With r2SCAN meta-GGA, we obtain for Sc6Sn2Si (space group P-62m, hexagonal) a magnitude of the Sc spin magnetic moment with spin-orbit coupling of 0.53 μ_B and a total spin moment (SOC included) of 5.80 μB per formula unit.
Calculations on Sr2AgUS5 (space group Cmc21, orthorhombic) with r2SCAN+rVV10 yield a magnitude of the U spin magnetic moment with spin-orbit coupling of 1.08 μ_B.
Calculations on Li2Y2US6 (space group C2/m, monoclinic) with r2SCAN meta-GGA yield a magnitude of the U spin magnetic moment with spin-orbit coupling of 1.76 μ_B.
With r2SCAN meta-GGA, we obtain for Y4NiTe (space group Pnma, orthorhombic) a magnitude of the Ni spin magnetic moment with spin-orbit coupling of 0.20 μ_B and a total spin moment (SOC included) of 1.53 μB per formula unit.
With r2SCAN+rVV10, we obtain for VWSe2S2 (space group P-6m2, hexagonal) a magnitude of the V spin magnetic moment with spin-orbit coupling of 0.98 μ_B and a total spin moment (SOC included) of 1.00 μB per formula unit.
With r2SCAN+rVV10, we obtain for K3PaPu3Se8 (space group R-3m, rhombohedral) a magnitude of the Pa spin magnetic moment with spin-orbit coupling of 0.83 μ_B, a magnitude of the Pu spin magnetic moment with spin-orbit coupling of 4.67 μ_B and a total spin moment (SOC included) of 15.50 μB per formula unit.
With r2SCAN meta-GGA, we obtain for CaCm(PO4)2 (space group P-1) a magnitude of the Cm spin magnetic moment with spin-orbit coupling of 6.03 μ_B and a total spin moment (SOC included) of 5.82 μB per formula unit.
With r2SCAN meta-GGA, we obtain for Sc6Ga5Sb (space group Cmmm) a magnitude of the Sc spin magnetic moment with spin-orbit coupling of 0.35 μ_B.
With r2SCAN meta-GGA, we obtain for Sc2CoSn2 (space group Ibam, orthorhombic) a magnitude of the Co spin magnetic moment with spin-orbit coupling of 1.16 μ_B.
Calculations on CrSbS (space group P213) with r2SCAN meta-GGA yield a magnitude of the Cr spin magnetic moment with spin-orbit coupling of 2.92 μ_B and a total spin moment (SOC included) of 3.00 μB per formula unit.
With r2SCAN+rVV10, we obtain for Tl2NbBr4F2 (space group I4/mmm, tetragonal) a magnitude of the Nb spin magnetic moment with spin-orbit coupling of 0.39 μ_B.
Calculations on PtPuBr6 (space group C2/m, monoclinic) with r2SCAN+rVV10 yield a magnitude of the Pu spin magnetic moment with spin-orbit coupling of 4.06 μ_B.